Simulation summary

We ran DFT (PBEsol) on Ge1 Ni4 Ti1 Zn2 in Immm and found that its enthalpy of formation is -0.3 eV/atom.